DFT results

Formula	Space group	System	Theory	Remark	Result
Cu₂GeTe₄Zn	I-42m	Pd incorporated on the Cu sublattice (Pd_{Cu}), x_Pd = 25%	hybrid DFT (HSE06)	doubtful: the result may have an error that comes from the set-up or the analysis	theoretical largest energy gap near the Fermi level 0.235 eV
AlCa₂Zn₃ (10-10) surface	P6₃/mmc	4.8 Å thick	DFT-LDA	-	vacuum work function 1.79 eV
FeNiPt	Cmcm	-	DFT (r2SCAN)	-	electronic density of states near the Fermi level (within about 0.4 eV) 0.601 states/eV per atom; near-E_F spin polarization -52.80 %; maximum atom-resolved spin moment 3.261 μB
cubic titanium disulphide	-	Ni incorporated on the Ti sublattice (Ni_{Ti}), 1 in every 16 substituted	optB88-vdW	-	theoretical gap between the highest occupied and lowest unoccupied levels 0.000 eV
Cr₂Si₃Ti₃	P6₃/mcm	-	r2SCAN+SOC	-	electronic density of states near the Fermi level (within about 0.4 eV) 0.698 states/eV per atom
FeLaSi₂ (001) surface	Cmcm	10.0 Å thick	HSE12s	-	electronic density of states near the Fermi level (within about 0.2 eV) 0.291 states/eV per atom; near-E_F spin polarization 33.65 %; maximum atom-resolved spin moment 3.055 μB
Al₃HfNi₄	R-3m	Cd incorporated on the Al sublattice (Cd_{Al}) (8-fold site), 1 in every 12 substituted	DFT (PBEsol)	-	energy of substitution 1.39 eV
orthorhombic cadmium diphosphide	-	Al incorporated on the Cd sublattice (Al_{Cd}), 1 in every 8 substituted	DFT (r2SCAN)	-	a-axis lattice constant 9.763 Å; length of lattice vector b 5.398 Å; c lattice constant 5.235 Å; mean distance between the dopant and its 4 nearest neighbours 2.422 Å; lattice volume change on a per-atom basis -1.724 %
S₃Sn₂Te	P3m1	Al incorporated on the Sn sublattice (Al_{Sn}) (next to 3 S and 3 Te), 1 in every 8 substituted	mBEEF	-	electronic density of states near the Fermi level (within about 0.4 eV) 0.197 states/eV per atom
As₅Ga₂In₄P	Pm	neutral In-on-Ga antisite (In_{Ga}) (site 1 of 2), 24-site supercell	hybrid DFT (HSE06)	-	theoretical largest energy gap near the Fermi level 0.777 eV; theoretical gap between the highest occupied and lowest unoccupied levels 0.777 eV
CsPrS₂	P6₃/mmc	neutral missing Cs atom (v_{Cs}), relative to the pure elements, supercell of 32 atoms	MACE-MPA-0 (machine-learned potential)	-	ΔE_f 2.18 eV
BaPd₆Si₄	P-6m2	In incorporated on the Si sublattice (In_{Si}) (8-fold site), 1 in every 12 substituted	r2SCAN+SOC	-	electronic density of states near the Fermi level (within about 0.4 eV) 0.386 states/eV per atom
BGa₂N₃ (100) surface	Imm2	4.4 Å thick	r2SCAN+rVV10	-	electron affinity 4.15 eV
Cl₂Se₂Th	C2/m	2D slab, 2 ML	HSE06+D3(BJ)	-	theoretical smallest valence-to-conduction band gap at the same k-point 2.479 eV; reciprocal of the direction-averaged inverse hole effective mass 4.521 m_0
Mn₅NbNi₂Ta₄	C2/m	-	hybrid DFT (HSE06)	-	volume 13.4 A^3/atom
Fe₃GeSn	-	thin (10-11)-oriented layer, thickness: approx. 8 Å, indexing: ordered cell, substitution: Os for outermost Fe	DFT (r2SCAN)	-	vacuum work function 4.71 eV